Calculated properties

monoclinic ordered W0.75Mo0.25 (space group P2/m, No. 10)
functional: r2SCAN meta-GGA
elastic constant C46: 15.8 GPa

monoclinic Al6Ga2Mg (space group C2/m, No. 12)
functional: r2SCAN meta-GGA
elastic constant C44: 33.0 GPa
elastic constant C55: 33.6 GPa
elastic constant C66: 31.1 GPa
elastic constant C15: 1.0 GPa
elastic constant C25: 2.7 GPa
elastic constant C35: -0.9 GPa

tetragonal AuCuHf (space group I4mm, No. 107)
functional: r2SCAN meta-GGA
elastic constant C11: 175 GPa
elastic constant C12: 160 GPa
elastic constant C13: 130 GPa
elastic constant C33: 258 GPa
elastic constant C44: 63.7 GPa
elastic constant C66: 111 GPa

Ca6MgAg5 (space group P2/m)
functional: r2SCAN meta-GGA
elastic constant C46: -0.4 GPa

Cs2Se (space group Pnma)
functional: r²SCAN+rVV10
elastic constant C11: 13.5 GPa
elastic constant C12: 12.9 GPa
elastic constant C13: 10.2 GPa
elastic constant C22: 24.4 GPa
elastic constant C23: 13.6 GPa
elastic constant C33: 27.4 GPa

monoclinic RhCa2 (space group C2/m, No. 12)
functional: r2SCAN meta-GGA
elastic constant C46: -7.3 GPa

Hf4C2BiTe (space group P-6m2)
functional: r2SCAN meta-GGA
elastic constant C11: 230 GPa
elastic constant C12: 113 GPa
elastic constant C13: 88.9 GPa
elastic constant C33: 253 GPa
elastic constant C44: 95.8 GPa

orthorhombic MnSbO4 (space group Pbcn, No. 60)
functional: r²SCAN+U
elastic constant C11: 222 GPa
elastic constant C12: 120 GPa
elastic constant C13: 127 GPa
elastic constant C22: 262 GPa
elastic constant C23: 125 GPa
elastic constant C33: 304 GPa

telluronevskite (Bi3TeSe2) (space group P-3m1)
functional: r²SCAN+rVV10
elastic constant C11: 78.6 GPa
elastic constant C12: 25.8 GPa
elastic constant C13: 24.3 GPa
elastic constant C33: 37.1 GPa
elastic constant C44: 23.7 GPa
elastic constant C14: 12.9 GPa

triclinic YbH6S4O16 (space group P-1, No. 2)
functional: r²SCAN+rVV10
elastic constant C45: 2.8 GPa
elastic constant C46: 3.4 GPa
elastic constant C56: -4.4 GPa

CaMg3Pd4 (space group P4/mmm)
functional: r2SCAN meta-GGA
elastic constant C11: 134 GPa
elastic constant C12: 46.7 GPa
elastic constant C13: 78.0 GPa
elastic constant C33: 113 GPa
elastic constant C44: 45.6 GPa
elastic constant C66: 1.2 GPa

tetragonal Ca5Si3F (space group I4/mcm, No. 140)
functional: r2SCAN meta-GGA
elastic constant C11: 101 GPa
elastic constant C12: 22.2 GPa
elastic constant C13: 29.7 GPa
elastic constant C33: 80.1 GPa
elastic constant C44: 39.7 GPa
elastic constant C66: 37.1 GPa

monoclinic Pd3CoGe4 (space group Pm, No. 6)
functional: r2SCAN meta-GGA
elastic constant C44: 70.8 GPa
elastic constant C55: 91.9 GPa
elastic constant C66: 84.0 GPa
elastic constant C15: -1.3 GPa
elastic constant C25: -6.7 GPa
elastic constant C35: -1.4 GPa

monoclinic C5H4NO3PSn (space group P21/c, No. 14)
functional: r²SCAN+rVV10
elastic constant C46: -6.9 GPa

orthorhombic BiIn2Pt3 (space group Cmcm, No. 63)
functional: r2SCAN meta-GGA
elastic constant C44: 58.7 GPa
elastic constant C55: 55.1 GPa
elastic constant C66: 16.5 GPa

hexagonal Co5Si3 (space group P63/mcm, No. 193)
functional: r2SCAN meta-GGA
elastic constant C11: 325 GPa
elastic constant C12: 136 GPa
elastic constant C13: 121 GPa
elastic constant C33: 368 GPa
elastic constant C44: 71.1 GPa

tetragonal Zn2RhMg (space group P4/mmm, No. 123)
functional: r2SCAN meta-GGA
elastic constant C11: 148 GPa
elastic constant C12: 104 GPa
elastic constant C13: 104 GPa
elastic constant C33: 155 GPa
elastic constant C44: 76.8 GPa
elastic constant C66: 73.7 GPa

triclinic C4H4ClCuN2S (space group P-1, No. 2)
functional: r²SCAN+rVV10
elastic constant C44: 17.7 GPa
elastic constant C55: 8.2 GPa
elastic constant C66: 8.8 GPa
elastic constant C14: -2.7 GPa
elastic constant C15: -1.9 GPa
elastic constant C16: 1.0 GPa

triclinic BaCo2P4O14 (space group P-1, No. 2)
functional: r²SCAN+U
elastic constant C11: 95.0 GPa
elastic constant C12: 25.4 GPa
elastic constant C13: 51.5 GPa
elastic constant C22: 148 GPa
elastic constant C23: 22.6 GPa
elastic constant C33: 80.9 GPa

trigonal Pd4Mg3Sc2 (space group P-3m1, No. 164)
functional: r2SCAN meta-GGA
remark: elastically unstable
elastic constant C11: 146 GPa
elastic constant C12: 93.7 GPa
elastic constant C13: 58.9 GPa
elastic constant C33: 154 GPa
elastic constant C44: 17.5 GPa
elastic constant C14: 25.9 GPa

monoclinic K2H2P2O6·2H2O (space group P21/c, No. 14)
functional: r2SCAN meta-GGA
elastic constant C11: 47.3 GPa
elastic constant C12: 17.5 GPa
elastic constant C13: 19.0 GPa
elastic constant C22: 53.8 GPa
elastic constant C23: 27.5 GPa
elastic constant C33: 42.7 GPa

monoclinic WAgSr2O6 (space group C2/m, No. 12)
functional: r2SCAN meta-GGA
elastic constant C44: 51.0 GPa
elastic constant C55: 25.2 GPa
elastic constant C66: 20.1 GPa
elastic constant C15: -14.1 GPa
elastic constant C25: -11.0 GPa
elastic constant C35: -32.3 GPa

TmPtSb (space group F-43m)
functional: r2SCAN meta-GGA
elastic constant C11: 184 GPa
elastic constant C12: 79.1 GPa
elastic constant C44: 59.9 GPa

La2Ni3Rh (space group R-3m)
functional: r2SCAN meta-GGA
elastic constant C11: 161 GPa
elastic constant C12: 105 GPa
elastic constant C13: 96.3 GPa
elastic constant C33: 155 GPa
elastic constant C44: 32.3 GPa
elastic constant C14: 7.5 GPa

hexagonal Al4Zr5 (space group P63/mcm, No. 193)
functional: r2SCAN meta-GGA
remark: elastically unstable
elastic constant C11: 202 GPa
elastic constant C12: 77.3 GPa
elastic constant C13: 50.3 GPa
elastic constant C33: 200 GPa
elastic constant C44: -9.4 GPa

Hf6GeBi2 (space group P-62m)
functional: r2SCAN meta-GGA
elastic constant C11: 189 GPa
elastic constant C12: 99.7 GPa
elastic constant C13: 79.3 GPa
elastic constant C33: 185 GPa
elastic constant C44: 61.5 GPa

monoclinic Cd2AsCl2 (space group P21/c, No. 14)
functional: r²SCAN+rVV10
elastic constant C44: 17.5 GPa
elastic constant C55: 16.5 GPa
elastic constant C66: 15.5 GPa
elastic constant C15: 1.2 GPa
elastic constant C25: 0.3 GPa
elastic constant C35: 5.0 GPa

monoclinic FeP2O7 (space group P21, No. 4)
functional: r²SCAN+U
elastic constant C46: -5.6 GPa

hexagonal RuMnAs (space group P-62m, No. 189)
functional: r2SCAN meta-GGA
elastic constant C11: 286 GPa
elastic constant C12: 136 GPa
elastic constant C13: 116 GPa
elastic constant C33: 248 GPa
elastic constant C44: 73.0 GPa

monoclinic TlSbP2S6 (space group P21, No. 4)
functional: r²SCAN+rVV10
elastic constant C11: 39.5 GPa
elastic constant C12: 15.3 GPa
elastic constant C13: 16.3 GPa
elastic constant C22: 24.4 GPa
elastic constant C23: 18.4 GPa
elastic constant C33: 35.2 GPa

monoclinic PtLa2Ge (space group P21/m, No. 11)
functional: r2SCAN meta-GGA
elastic constant C46: 0.4 GPa

Ba2Mn3(SeO3)6 (space group P21/c)
functional: r²SCAN+U
elastic constant C46: 1.0 GPa